Relaxed structures from a DFT study of a Ge dangling bond (backed by three O) near the interface of GeO2 on Ge(110)

They can include metastable forms and reference structures, such as a clean host or a free molecule. Learned potentials proposed many of the starting structures, and made any amorphous part.

A periodic cell (Ge127H3O71, charge -1), relaxed in r2SCAN:
201
Lattice="11.3532 0 0 0 12.0419 0 -0.2367 0.3268 27.2834" pbc="T T T"
Ge 2.761 2.118 0.715
Ge 8.443 6.133 0.723
Ge 8.37 10.139 0.739
Ge 7.043 0.133 0.809
Ge 2.618 6.171 0.767
Ge 2.651 10.079 0.789
Ge 1.333 0.138 0.853
Ge 8.632 1.936 0.945
Ge 7.249 3.978 0.87
Ge 1.315 4.084 0.902
Ge 1.186 8.142 1.04
Ge 7.035 8.13 0.988
Ge 4.257 2.112 2.706
Ge 4.239 6.107 2.71
Ge 5.608 0.068 2.79
Ge 5.713 4.099 2.811
Ge 9.853 6.113 2.808
Ge 4.171 10.109 2.793
Ge 9.794 10.142 2.792
Ge -0.024 0.045 2.901
Ge 9.985 2.091 2.94
Ge 11.32 4.136 2.939
Ge 5.632 8.121 2.965
Ge 11.21 8.145 3.034
Ge 2.816 2.1 4.747
Ge 7.011 0.087 4.818
Ge 2.837 6.107 4.784
Ge 8.454 6.106 4.847
Ge 2.812 10.104 4.843
Ge 8.445 10.142 4.84
Ge 1.412 0.067 4.871
Ge 8.458 2.088 4.856
Ge 1.413 4.115 4.891
Ge 7.041 4.101 4.869
Ge 1.389 8.103 4.923
Ge 7.044 8.118 4.954
Ge 5.624 0.096 6.834
Ge 4.199 2.097 6.8
Ge 9.895 2.093 6.849
Ge 4.226 6.114 6.833
Ge 9.889 10.119 6.833
Ge -0.038 0.087 6.858
Ge -0.036 4.106 6.876
Ge 5.63 4.099 6.865
Ge 9.889 6.104 6.861
Ge -0.044 8.108 6.902
Ge 4.223 10.113 6.854
Ge 5.644 8.113 6.957
Ge 2.773 2.096 8.814
Ge 2.8 6.113 8.844
Ge 2.784 10.115 8.845
Ge 7.07 12.131 8.816
Ge 8.491 2.097 8.855
Ge 1.369 4.117 8.887
Ge 7.066 4.098 8.861
Ge 8.492 6.105 8.9
Ge 1.367 8.102 8.898
Ge 8.481 10.114 8.854
Ge 1.362 12.123 8.871
Ge 7.067 8.101 8.961
Ge 4.212 2.088 10.8
Ge 5.626 4.096 10.839
Ge 4.242 10.102 10.814
Ge 5.633 12.122 10.79
Ge 9.913 2.123 10.857
Ge -0.036 4.13 10.906
Ge 4.211 6.095 10.865
Ge -0.022 8.111 10.922
Ge 9.896 10.097 10.857
Ge -0.054 12.121 10.885
Ge 9.861 6.118 10.963
Ge 5.642 8.099 10.984
Ge 7.155 12.128 12.698
Ge 2.788 2.066 12.796
Ge 8.463 2.129 12.82
Ge 1.421 12.075 12.846
Ge 1.366 4.075 12.922
Ge 6.942 4.094 12.897
Ge 2.805 6.094 12.885
Ge 1.465 8.141 12.892
Ge 2.926 10.141 12.852
Ge 8.489 10.073 12.858
Ge 8.375 6.106 12.981
Ge 6.98 8.14 13.092
Ge 5.872 0.255 14.714
Ge 9.861 1.946 14.817
Ge 4.192 2.022 14.793
Ge -0.026 8.069 14.831
Ge 9.895 10.036 14.844
Ge -0.056 12.009 14.797
Ge 11.196 4.008 14.882
Ge 5.449 4.128 14.896
Ge 9.904 6.084 14.917
Ge 4.376 10.363 14.866
Ge 4.14 6.224 14.96
Ge 5.515 8.234 15.209
O 7.029 0.37 16.107
O 3.07 1.618 16.125
O 6.763 3.956 16.093
H 9.002 10.027 16.087
O 3.102 10.679 16.053
O 2.981 6.193 16.315
O 0.847 4.072 16.356
O 0.801 8.127 16.411
O 0.759 11.943 16.379
O 9.087 6.382 16.486
Ge 8.474 1.237 16.692
Ge 2.455 12.141 16.749
O 6.122 8.103 16.892
H 6.339 11.403 17.217
Ge 2.032 7.283 17.294
O 5.61 10.834 17.547
O 11.132 1.93 17.758
Ge 6.92 3.712 17.817
O 9.226 12.073 17.77
O 8.03 2.389 17.944
Ge 0.246 3.587 17.926
Ge 9.145 5.841 18.148
O 2.968 8.527 18.067
Ge 6.101 9.304 18.203
O 10.25 4.543 18.45
O 7.56 5.172 18.516
O 2.751 12.24 18.453
O 5.434 3.207 18.579
O 1.302 6.319 18.552
Ge 10.423 0.738 18.844
O 7.725 9.278 18.849
O 1.542 3.599 19.077
O 9.493 7.138 19.27
O 3.838 5.289 19.442
O 0.154 11.531 19.399
Ge 2.099 5.16 19.61
O 5.092 9.076 19.61
Ge 3.378 8.867 19.738
Ge 1.839 11.707 19.845
Ge 4.802 3.949 20.033
Ge 8.266 8.128 20.047
O 9.91 1.692 20.196
O 6.929 7.085 20.449
O 2.437 10.17 20.397
O 3.145 7.592 20.892
O 3.658 3.065 20.978
O 6.174 4.364 21.017
O 1.975 0.818 21.132
O 1.511 5.405 21.226
O 7.563 0.663 21.29
O 8.779 8.963 21.494
O 4.728 0.533 21.63
Ge 9.002 1.561 21.668
Ge 6.682 5.891 21.675
Ge 3.365 1.584 21.862
Ge 1.978 6.903 21.983
O 8.657 3.188 22.133
O 0.553 7.889 22.173
O 6.295 10.4 22.193
Ge 6.271 12.164 22.367
O 5.331 6.501 22.608
O 8.088 5.715 22.706
Ge 7.703 9.546 22.781
O 10.057 0.952 22.916
O 0.02 10.513 23.012
O 2.794 1.944 23.467
Ge 8.625 4.241 23.505
O 2.687 6.468 23.517
Ge 0.238 8.891 23.566
O 8.572 10.715 23.709
O 7.215 8.258 23.834
Ge 10.116 11.487 23.755
O 6.495 0.78 23.941
Ge 5.723 7.379 24.062
O 10.21 4.52 24.189
O 4.571 3.883 24.355
O 10.138 8.348 24.415
O 4.435 8.445 24.582
O 7.461 3.774 24.727
O 1.564 8.723 24.721
Ge 3.072 3.066 24.775
O 1.778 4.268 24.851
Ge 2.051 7.043 25.03
O 0.205 2.155 25.17
Ge 5.19 12.327 25.217
Ge 0.091 3.912 25.271
Ge 5.936 4.462 25.269
O 6.094 6.201 25.287
O 10.516 11.641 25.438
O 0.449 6.366 25.487
O 5.978 10.639 25.656
Ge 10.444 7.438 25.883
Ge 4.78 9.456 26.002
Ge 10.87 1.056 26.359
O 3.221 2.32 26.355
O 9.073 6.526 26.425
O 3.089 6.714 26.389
O 3.298 10.22 26.547
O 5.921 1.073 26.718
O 9.353 1.859 26.775
H 9.05 10.39 26.811
O 5.704 4.099 26.953
O 11.11 4.241 26.975
O 5.362 8.338 27.216
O 10.928 8.531 27.16

A periodic cell (Ge127H3O71, charge +1), relaxed in r2SCAN:
201
Lattice="11.3532 0 0 0 12.0419 0 -0.2367 0.3268 27.2834" pbc="T T T"
O 5.609 7.88 0.026
Ge 2.865 2.116 0.619
Ge 8.527 6.094 0.708
Ge 2.685 6.187 0.727
Ge 2.778 10.22 0.708
Ge 1.363 0.21 0.814
Ge 7.279 3.957 0.803
Ge 1.384 4.085 0.822
Ge 8.415 10.088 0.809
Ge 8.674 1.936 0.925
Ge 1.311 8.204 0.934
Ge 7.121 0.085 1.094
Ge 7.101 8.057 1.082
Ge 4.292 2.125 2.689
Ge 4.266 6.102 2.705
Ge 5.757 4.104 2.765
Ge 9.963 6.117 2.769
Ge 4.222 10.124 2.788
Ge 9.86 10.138 2.823
Ge 0.035 0.039 2.893
Ge 10.039 2.084 2.915
Ge 0.054 4.114 2.894
Ge 5.625 0.087 2.964
Ge 5.654 8.113 3.01
Ge 11.323 8.177 2.97
Ge 2.854 2.112 4.745
Ge 8.515 2.104 4.845
Ge 7.096 4.117 4.826
Ge 2.871 6.101 4.781
Ge 8.529 6.117 4.814
Ge 2.839 10.106 4.837
Ge 1.456 0.077 4.87
Ge 7.08 0.1 4.918
Ge 1.445 4.115 4.89
Ge 1.431 8.102 4.911
Ge 8.495 10.142 4.866
Ge 7.096 8.118 4.976
Ge 4.24 2.111 6.804
Ge 9.935 2.107 6.843
Ge 5.678 4.112 6.836
Ge 4.259 6.116 6.829
Ge 4.266 10.117 6.846
Ge -0.003 0.097 6.856
Ge 5.656 0.105 6.888
Ge 0 4.116 6.884
Ge 9.921 6.109 6.86
Ge -0.015 8.112 6.891
Ge 9.93 10.127 6.855
Ge 5.68 8.113 6.97
Ge 2.805 2.113 8.826
Ge 8.514 2.109 8.837
Ge 7.092 4.109 8.848
Ge 2.826 6.123 8.84
Ge 2.808 10.116 8.831
Ge 1.396 4.129 8.906
Ge 8.517 6.113 8.901
Ge 1.393 8.107 8.886
Ge 8.505 10.122 8.868
Ge 1.398 12.135 8.867
Ge 7.098 12.141 8.854
Ge 7.094 8.107 8.978
Ge 4.231 2.104 10.828
Ge 9.93 2.137 10.833
Ge 5.636 4.118 10.823
Ge 4.257 10.099 10.806
Ge 5.633 12.123 10.802
Ge -0.023 4.145 10.931
Ge 4.226 6.111 10.864
Ge -0.001 8.12 10.912
Ge 9.924 10.107 10.863
Ge -0.035 12.137 10.873
Ge 9.878 6.135 10.97
Ge 5.669 8.107 11.004
Ge 8.405 2.143 12.736
Ge 7.152 12.112 12.693
Ge 2.783 2.09 12.825
Ge 2.928 10.147 12.835
Ge 1.437 12.087 12.831
Ge 6.951 4.141 12.876
Ge 2.814 6.099 12.883
Ge 1.479 8.145 12.882
Ge 8.525 10.089 12.874
Ge 1.358 4.088 12.971
Ge 8.413 6.129 13.011
Ge 6.998 8.167 13.13
Ge 5.842 0.289 14.683
Ge 9.8 1.934 14.686
Ge 4.215 2.078 14.807
Ge 0.005 8.085 14.838
Ge -0.053 12.066 14.767
Ge 11.152 3.943 14.928
Ge 5.477 4.174 14.886
Ge 9.937 10.053 14.867
Ge 4.312 10.421 14.882
Ge 9.951 6.083 14.967
Ge 4.144 6.252 14.957
Ge 5.475 8.291 15.236
O 2.935 10.808 15.946
O 6.951 0.462 16.11
O 6.805 4.035 16.073
H 9.024 10.024 16.092
O 0.723 0.35 16.343
O 3.276 1.689 16.274
O 2.933 6.205 16.277
O 0.696 3.686 16.443
O 0.851 8.221 16.407
O 9.105 6.39 16.518
Ge 8.467 1.252 16.598
Ge 2.422 0.235 16.745
O 6.067 8.163 16.928
H 6.229 11.5 17.184
Ge 2.078 7.358 17.275
O 5.509 10.901 17.484
O 9.213 12.04 17.611
Ge 6.979 3.728 17.782
O 8.159 2.455 17.855
O 3.063 8.578 18.038
Ge 0.172 3.498 18.097
Ge 9.17 5.883 18.186
Ge 6.032 9.404 18.195
O 5.5 3.155 18.52
O 2.588 12.205 18.466
O 11.013 1.932 18.576
O 10.357 4.687 18.578
O 7.605 5.162 18.555
O 1.373 6.431 18.571
O 7.667 9.401 18.834
Ge 10.09 0.541 19.023
O 1.64 3.643 19.011
O 9.455 7.234 19.267
O 3.915 5.288 19.408
Ge 2.166 5.202 19.537
O -0.077 11.396 19.522
O 5.065 9.262 19.649
Ge 3.36 8.949 19.732
Ge 1.625 11.678 19.818
Ge 4.826 3.895 19.953
Ge 8.206 8.219 19.996
O 8.898 0.782 20.286
O 6.876 7.152 20.387
O 2.304 10.17 20.383
O 3.683 3.018 20.91
O 6.217 4.297 20.934
O 3.216 7.659 20.897
O 1.767 0.853 21.063
O 1.601 5.41 21.174
Ge 6.722 5.85 21.513
O 8.687 9.076 21.453
O 4.496 0.418 21.575
Ge 3.19 1.577 21.748
Ge 8.738 1.459 21.872
O 8.946 3.182 21.946
Ge 2.044 6.905 21.933
O 0.606 7.868 22.167
O 6.197 10.415 22.379
O 7.124 1.151 22.466
O 8.156 5.707 22.524
O 5.38 6.388 22.521
Ge 5.802 12.09 22.651
Ge 7.687 9.574 22.807
O 10.014 0.914 22.928
O 0.041 10.505 22.989
Ge 8.722 4.243 23.314
O 2.693 1.955 23.378
O 2.735 6.445 23.481
Ge 0.307 8.889 23.538
O 7.254 8.216 23.801
O 8.549 10.735 23.756
Ge 10.138 11.449 23.76
Ge 5.813 7.248 23.949
O 10.234 4.57 24.143
O 5.046 0.452 24.227
O 4.601 3.803 24.277
O 7.492 3.681 24.446
O 10.198 8.367 24.389
O 4.534 8.346 24.515
Ge 3.089 3.017 24.695
O 1.638 8.717 24.704
O 1.831 4.244 24.898
Ge 2.086 7.011 24.983
O 0.157 2.163 25.098
Ge 6.018 4.357 25.125
Ge 0.106 3.922 25.219
O 6.157 6.103 25.21
O 10.578 11.609 25.435
O 0.488 6.357 25.462
O 6.22 10.381 25.66
Ge 5.207 11.824 25.796
Ge 10.494 7.453 25.853
Ge 4.954 9.183 25.973
O 3.259 2.123 26.219
Ge 10.878 1.063 26.314
O 3.154 6.77 26.343
O 9.105 6.57 26.39
O 3.813 10.594 26.407
O 9.307 1.761 26.731
O 5.847 3.925 26.802
H 9.027 10.434 26.83
O -0.214 4.216 26.937
O 5.678 0.83 27.052
O 11.005 8.551 27.119

A periodic cell (Ge127H3O71, charge +1), relaxed in r2SCAN:
201
Lattice="11.3532 0 0 0 12.0419 0 -0.2367 0.3268 27.2834" pbc="T T T"
Ge 2.77 10.063 0.602
Ge 2.702 2.014 0.652
Ge 8.463 6.097 0.731
Ge 1.227 0.019 0.767
Ge 1.317 4.009 0.839
Ge 2.668 6.069 0.779
Ge 7.22 0.094 0.99
Ge 7.134 4.033 0.963
Ge 1.291 8.089 0.958
Ge 7.082 8.105 1.039
Ge 8.511 10.066 0.972
Ge 8.55 2.078 1.196
Ge 4.187 2.063 2.693
Ge 5.559 0.038 2.775
Ge 4.206 6.091 2.768
Ge 9.901 6.105 2.793
Ge 4.139 10.081 2.751
Ge 0.005 4.116 2.914
Ge 5.622 4.083 2.87
Ge -0.011 12.064 2.917
Ge -0.019 8.109 3.007
Ge 5.617 8.096 2.969
Ge 9.899 10.083 2.958
Ge 10.024 2.091 3.064
Ge 7.016 0.069 4.799
Ge 2.809 2.086 4.768
Ge 2.836 6.099 4.838
Ge 8.466 6.094 4.825
Ge 2.816 10.089 4.841
Ge 8.456 2.073 4.928
Ge 1.418 4.109 4.892
Ge 7.039 4.085 4.878
Ge 8.439 10.112 4.904
Ge 1.427 12.097 4.885
Ge 1.408 8.086 4.957
Ge 7.035 8.094 4.96
Ge 5.626 0.088 6.818
Ge 4.211 2.095 6.801
Ge 9.892 2.088 6.906
Ge -0.044 4.102 6.875
Ge 5.64 4.096 6.882
Ge 4.235 6.102 6.865
Ge 9.878 6.1 6.859
Ge -0.058 8.106 6.908
Ge 4.231 10.107 6.855
Ge 9.881 10.116 6.883
Ge -0.046 12.122 6.867
Ge 5.643 8.103 6.967
Ge 2.769 2.103 8.805
Ge 2.783 10.119 8.85
Ge 7.065 12.137 8.806
Ge 8.481 2.102 8.897
Ge 1.364 4.121 8.887
Ge 7.065 4.103 8.876
Ge 2.792 6.116 8.857
Ge 8.481 6.112 8.898
Ge 1.365 8.108 8.896
Ge 8.467 10.121 8.884
Ge 1.363 12.128 8.873
Ge 7.058 8.109 8.971
Ge 4.203 2.108 10.788
Ge 5.617 4.114 10.844
Ge 4.226 10.126 10.838
Ge 5.62 12.144 10.77
Ge 9.908 2.138 10.887
Ge -0.042 4.142 10.911
Ge 4.203 6.113 10.872
Ge 9.862 6.132 10.946
Ge -0.035 8.128 10.907
Ge 9.885 10.112 10.874
Ge -0.071 12.135 10.879
Ge 5.626 8.117 10.987
Ge 7.148 12.161 12.667
Ge 2.765 2.081 12.772
Ge 8.469 2.157 12.858
Ge 1.365 4.103 12.927
Ge 6.952 4.119 12.889
Ge 2.788 6.123 12.88
Ge 1.435 8.16 12.877
Ge 8.466 10.101 12.863
Ge 2.869 10.178 12.865
Ge 1.368 12.115 12.855
Ge 8.389 6.129 12.963
Ge 6.978 8.155 13.077
Ge 5.85 0.266 14.664
Ge 4.175 2.043 14.755
Ge -0.039 8.135 14.823
Ge -0.106 12.059 14.823
Ge 9.852 2.04 14.884
Ge -0.113 4.073 14.927
Ge 5.425 4.147 14.854
Ge 9.905 6.133 14.912
Ge 4.126 6.241 14.947
Ge 9.856 10.08 14.855
Ge 4.341 10.39 14.858
Ge 5.491 8.262 15.16
O 7.117 0.297 15.965
O 3.012 1.661 16.06
O 6.696 3.908 16.086
H 8.974 10.029 16.101
O 3.228 10.725 16.196
O 2.969 6.179 16.305
O 0.904 8.257 16.337
O 0.93 4.115 16.389
O 8.956 6.423 16.413
O 0.777 11.861 16.359
Ge 8.382 1.314 16.705
Ge 2.451 12.191 16.737
O 6.126 8.16 16.831
H 6.468 11.412 17.114
Ge 2.036 7.311 17.245
O 5.779 10.945 17.636
O 9.254 12.161 17.711
O 0.018 1.911 17.759
Ge 6.709 3.684 17.819
Ge 0.239 3.623 17.917
O 7.662 2.246 18.018
Ge 9.008 5.734 18.012
O 10.003 4.318 18.065
O 3.08 8.425 18.07
Ge 6.173 9.344 18.144
O 2.699 0.358 18.448
O 5.132 3.366 18.506
O 7.423 5.136 18.48
O 1.159 6.412 18.464
Ge 10.48 0.785 18.758
O 7.805 9.153 18.757
O 9.46 6.902 19.241
O 1.227 3.815 19.335
O 0.121 11.576 19.452
O 5.172 9.154 19.567
Ge 1.84 5.397 19.722
O 3.591 5.384 19.655
Ge 3.469 8.911 19.698
Ge 1.831 11.741 19.804
Ge 8.281 7.981 19.943
O 9.861 1.829 20.029
Ge 4.587 4.003 20.042
O 2.445 10.191 20.262
O 6.875 7.112 20.519
O 6.056 4.343 20.924
O 3.271 7.777 21.01
O 7.644 0.428 21.099
O 3.58 3.031 21.065
O 2.006 0.728 21.2
O 1.201 5.938 21.251
O 8.862 8.851 21.356
O 4.811 0.489 21.528
Ge 9.006 1.456 21.473
Ge 6.629 5.815 21.639
Ge 3.419 1.493 21.86
Ge 1.987 7.276 22.058
O 6.283 10.229 22.126
Ge 6.329 11.981 22.139
O 8.455 2.868 22.276
O 0.842 8.564 22.42
O 10.183 0.649 22.506
O 8.099 5.539 22.559
Ge 7.72 9.325 22.588
O 5.32 6.364 22.676
Ge 8.569 4.119 23.466
O 2.663 6.602 23.533
O 8.551 10.532 23.534
O 3.114 1.651 23.569
O 6.641 0.66 23.733
O 7.305 8.058 23.682
Ge 9.914 11.559 23.754
Ge 0.373 9.102 24.009
O 10.177 4.392 24.102
Ge 5.76 7.323 24.059
O 0.083 10.824 24.134
O 4.521 3.921 24.396
O 10.229 8.314 24.504
O 1.706 3.966 24.648
O 4.604 8.559 24.55
O 7.406 3.745 24.719
Ge 3.128 2.926 24.76
O -0.117 1.929 25.105
Ge 2.083 6.975 25.118
O 1.664 8.711 25.145
Ge 0.039 3.706 25.161
Ge 7.177 11.991 25.219
Ge 5.909 4.457 25.301
O 9.113 12.21 25.268
O 6.077 6.2 25.353
O 0.482 6.264 25.446
O 6.531 10.379 25.464
Ge 10.463 7.285 25.913
Ge 5.018 9.58 25.93
O 3.262 2.182 26.339
Ge 10.437 1.094 26.439
O 9.06 6.399 26.405
O 3.17 6.509 26.39
O 3.683 10.569 26.486
O 6.537 0.846 26.552
O -0.175 4.144 26.853
O 9.251 2.248 26.964
O 5.698 4.002 26.965
H 9.172 10.347 27.018
O 10.913 8.35 27.23
O 5.451 8.481 27.199

A periodic cell (Ge127H3O71, charge +1), relaxed in r2SCAN:
201
Lattice="11.3532 0 0 0 12.0419 0 -0.2367 0.3268 27.2834" pbc="T T T"
Ge 2.793 2.092 0.663
Ge 8.466 6.12 0.71
Ge 2.618 6.174 0.745
Ge 1.338 4.065 0.835
Ge 2.665 10.104 0.755
Ge 1.332 0.14 0.854
Ge 7.235 3.985 0.876
Ge 8.438 10.101 0.86
Ge 8.686 1.989 0.964
Ge 1.195 8.147 0.998
Ge 7.056 8.112 1.028
Ge 7.165 0.119 1.063
Ge 4.235 2.134 2.702
Ge 4.226 6.104 2.708
Ge 5.71 4.103 2.819
Ge 9.883 6.113 2.792
Ge 4.151 10.091 2.788
Ge 0.007 0.054 2.922
Ge 5.544 0.075 2.854
Ge 0.016 4.14 2.907
Ge 9.852 10.141 2.878
Ge 10.028 2.103 2.961
Ge 5.622 8.113 2.977
Ge 11.255 8.14 3.025
Ge 7.023 0.097 4.84
Ge 2.816 2.112 4.762
Ge 2.848 6.109 4.796
Ge 8.475 6.109 4.838
Ge 1.429 0.074 4.894
Ge 8.468 2.101 4.858
Ge 1.418 4.126 4.892
Ge 7.05 4.112 4.871
Ge 1.401 8.101 4.935
Ge 2.814 10.104 4.856
Ge 8.443 10.142 4.875
Ge 7.051 8.113 4.959
Ge 5.627 0.105 6.849
Ge 4.209 2.11 6.808
Ge 4.235 6.119 6.845
Ge -0.036 0.096 6.871
Ge 9.9 2.103 6.857
Ge -0.035 4.116 6.877
Ge 5.642 4.109 6.873
Ge 9.891 6.112 6.868
Ge -0.042 8.114 6.908
Ge 4.235 10.117 6.86
Ge 9.895 10.127 6.858
Ge 5.652 8.116 6.965
Ge 2.776 2.11 8.819
Ge 2.787 10.124 8.849
Ge 7.076 12.142 8.826
Ge 8.493 2.109 8.862
Ge 1.372 4.129 8.889
Ge 7.071 4.11 8.872
Ge 2.802 6.122 8.852
Ge 8.493 6.116 8.909
Ge 1.371 8.111 8.903
Ge 8.482 10.124 8.871
Ge 1.369 12.134 8.88
Ge 7.07 8.11 8.972
Ge 4.214 2.105 10.805
Ge 5.626 4.111 10.848
Ge 4.241 10.115 10.821
Ge 5.629 12.137 10.792
Ge 9.918 2.138 10.861
Ge -0.034 4.146 10.911
Ge 4.212 6.109 10.875
Ge -0.022 8.123 10.924
Ge 9.9 10.11 10.868
Ge -0.054 12.135 10.888
Ge 9.863 6.132 10.971
Ge 5.64 8.113 10.992
Ge 7.156 12.143 12.692
Ge 2.784 2.084 12.799
Ge 8.46 2.145 12.819
Ge 1.416 12.097 12.85
Ge 1.369 4.094 12.928
Ge 6.946 4.112 12.904
Ge 2.808 6.113 12.899
Ge 1.458 8.151 12.896
Ge 8.487 10.09 12.863
Ge 2.908 10.156 12.851
Ge 8.375 6.125 12.991
Ge 6.98 8.159 13.098
Ge 5.86 0.272 14.697
Ge 4.19 2.045 14.794
Ge 9.859 1.961 14.814
Ge -0.034 8.088 14.836
Ge -0.06 12.023 14.8
Ge 11.19 4.024 14.884
Ge 5.45 4.148 14.902
Ge 9.902 6.099 14.933
Ge 9.888 10.052 14.85
Ge 4.361 10.384 14.854
Ge 4.149 6.248 14.977
Ge 5.516 8.271 15.215
O 7.021 0.37 16.087
O 3.073 1.644 16.131
O 6.758 3.972 16.107
H 8.994 10.043 16.091
O 3.135 10.7 16.093
O 2.989 6.206 16.332
O 0.831 4.085 16.367
O 0.815 8.162 16.405
O 0.765 11.955 16.378
O 9.087 6.377 16.511
Ge 8.454 1.251 16.677
Ge 2.459 12.166 16.748
O 6.144 8.194 16.896
H 6.337 11.465 17.224
Ge 2.031 7.305 17.29
O 5.633 10.944 17.671
O 9.202 12.071 17.749
O 11.124 1.928 17.766
Ge 6.906 3.712 17.826
Ge 0.234 3.587 17.93
O 8.003 2.378 17.955
O 2.968 8.541 18.079
Ge 9.139 5.829 18.166
Ge 6.105 9.373 18.221
O 2.723 0.239 18.463
O 10.249 4.54 18.494
O 7.553 5.163 18.548
O 5.412 3.203 18.584
O 1.288 6.349 18.551
Ge 10.411 0.713 18.81
O 7.724 9.317 18.897
O 1.536 3.605 19.079
O 9.476 7.127 19.304
O 0.124 11.502 19.389
O 3.817 5.302 19.465
Ge 2.074 5.177 19.593
O 5.091 9.113 19.625
Ge 3.379 8.886 19.741
Ge 1.807 11.702 19.825
Ge 4.775 3.952 20.025
Ge 8.259 8.135 20.053
O 9.906 1.641 20.197
O 2.436 10.192 20.409
O 6.908 7.126 20.499
O 3.16 7.629 20.923
O 3.657 3.076 21.027
O 6.158 4.349 21.007
O 1.903 0.824 21.129
O 1.494 5.421 21.217
O 7.532 0.627 21.27
O 4.646 0.466 21.461
O 8.767 8.982 21.521
Ge 8.979 1.553 21.638
Ge 6.674 5.87 21.657
Ge 3.318 1.564 21.809
Ge 1.97 6.916 21.964
O 8.57 3.161 22.099
Ge 6.164 12.07 22.14
O 0.539 7.9 22.162
O 6.223 10.335 22.232
O 5.32 6.446 22.619
O 8.073 5.702 22.71
Ge 7.682 9.509 22.796
O 9.927 0.966 22.978
O -0.089 10.511 22.976
O 2.995 1.757 23.518
Ge 8.611 4.216 23.473
O 2.661 6.474 23.511
Ge 0.205 8.899 23.541
O 8.429 10.786 23.735
O 6.168 0.84 23.769
Ge 10.044 11.476 23.765
O 7.192 8.24 23.863
O 10.209 4.446 24.142
Ge 5.714 7.326 24.055
O 4.565 3.877 24.35
O 10.11 8.365 24.407
O 4.414 8.421 24.544
Ge 3.097 3.002 24.749
O 7.441 3.726 24.691
O 1.54 8.764 24.702
O 1.773 4.165 24.785
Ge 2.024 7.077 25.004
O 0.179 2.065 25.143
Ge 0.085 3.822 25.22
Ge 5.935 4.441 25.261
O 6.071 6.182 25.315
Ge 6.111 12.133 25.285
O 6.019 10.447 25.399
O 10.439 11.593 25.449
O 0.443 6.367 25.451
Ge 10.433 7.429 25.862
Ge 4.706 9.373 25.982
O 3.283 2.197 26.303
Ge 10.841 1.005 26.368
O 9.061 6.51 26.392
O 3.082 6.809 26.366
O 3.444 10.432 26.524
O 6.142 0.982 26.708
O 9.291 1.776 26.756
O 5.726 4.01 26.932
O -0.231 4.189 26.918
H 9.034 10.458 26.867
O 10.912 8.517 27.146
O 5.408 8.376 27.191
